Calculated properties

Calculations on C on Ga's site in OsGa3 (space group P42/mnm) (site 4c at 0 0.5 0, in the growth that favours it most) with r²SCAN with HSE06 band edges yield a formation energy with Fermi level in mid gap of 2.64 eV.

Calculations on a silicon dopant on an aluminum site (SiAl) in Al2MgO6Ti (space group R3, #146) (at (0, 0, 0.21) on Wyckoff site 3a, growth optimized to form this defect) with r²SCAN with HSE06 band edges yield a formation energy with Fermi level in mid gap of -0.33 eV.

With r²SCAN with HSE06 band edges, we obtain for a zirconium dopant on an yttrium site (ZrY) in trigonal yttrium oxyfluoride (in the growth environment that most promotes this defect) a formation energy with Fermi level in mid gap of -0.80 eV.

With r²SCAN with HSE06 band edges, we obtain for a lanthanum dopant on a calcium site (LaCa) in CaO6TeTi (space group P312, #149) (in the growth environment that most promotes this defect) a formation energy with Fermi level in mid gap of -0.82 eV.